Calculated properties

tetragonal Cu3AsSe4 in I-42m, tetragonal, phosphorus replacing selenium, 1-in-16 replacement by PBEsol+D3 -> density of states within about 0.4 eV of the Fermi level 0.411 states/eV per atom
beta-PtO2 in Pnnm, orthorhombic, aluminum replacing platinum, 1-in-8 replacement by r2SCAN -> lattice constant a 4.561 Å, lattice constant b 4.443 Å, lattice constant c 3.114 Å, mean distance from the doped site to its 6 nearest neighbours 1.911 Å, change in volume per atom -1.857 %
rhombohedral ordered ZnS0.125Se0.875 in R3m, rhombohedral, neutral zinc self-interstitial, 48-atom cell, chemical potentials of the pure elements by PET-OMat-S (machine-learned potential) -> formation energy 2.56 eV
(010)-oriented monoclinic Pd4Cu3In2 surface in C2/m, monoclinic, 8.1-Å-thick slab by HISS -> work function 4.45 eV
tetragonal Cs2CuAuI6 in I4/mmm, tetragonal by r2SCAN+D4 -> calculated widest gap near the Fermi level 1.434 eV, calculated gap between filled and empty levels 0.825 eV
rhombohedral LaNiO3, lithium replacing nickel, 1-in-8 replacement by PBEsol+DMFT (remark: doubtful: the result may owe much to the strain of another method's geometry) -> largest lasting moment of a d shell in the paramagnet 0.852 μB, largest instantaneous moment of a d shell 1.427 μB
tetragonal Zn2SnSe4 in P-42m, tetragonal by revTPSS -> onset of strong absorption (10 per μm) 1.995 eV, reflectance at 589 nm 29.20 %, refractive index at 589 nm 3.242, extinction coefficient at 589 nm 0.569, refractive index at 193 nm 2.120, extinction coefficient at 193 nm 2.206
(0001)-oriented trigonal YbAl2Ge2 surface in P-3m1, trigonal, 20.2-Å-thick slab by r2SCAN -> work function 4.10 eV
PbSi2C3 in P3m1 by HSE06 -> calculated widest gap near the Fermi level 0.746 eV, calculated gap between filled and empty levels 0.746 eV
rhombohedral Pb4SSeTe2 in R-3m, rhombohedral, neutral vacant lead site (next to 3 Se and 3 Te), 32-atom host supercell by AM05 -> calculated widest gap near the Fermi level 0.615 eV, calculated gap between filled and empty levels 0.000 eV
Sc3Sb2Te in P63/mmc by HSE06 -> density of states within about 0.4 eV of the Fermi level 0.326 states/eV per atom
orthorhombic Sr2LaRh4Sb3 in C222, orthorhombic, cobalt replacing rhodium (site 1 of 3), 1-in-12 replacement by MACE-MPA-0 (machine-learned potential) -> substitution energy 1.08 eV
monoclinic ordered Sn0.5Ge0.25Si0.25 in Cm, monoclinic, neutral germanium on the silicon site (site 1 of 3), 24-atom host supercell by HSE03 (remark: doubtful: the average over energy may be far from the value at the Fermi level itself, and can even change the other way) -> density of states within about 0.4 eV of the Fermi level 0.028 states/eV per atom
tetragonal MoSi in P4/nmm, tetragonal, neutral vacant molybdenum site, supercell size: 32 atoms, chemical potential limit: Mo-rich by HSE06 (remark: doubtful: it includes the strain energy of another functional's geometry) -> formation energy 3.80 eV
trigonal Mo3S5Se in P3m1, trigonal, neutral sulfur on the selenium site, 36-atom host supercell by DD-RSH-CAM -> calculated widest gap near the Fermi level 1.114 eV, calculated gap between filled and empty levels 1.114 eV
Zr4Pd4SnGeSi2 in Pm by PBEsol -> volume 19.1 Å³/atom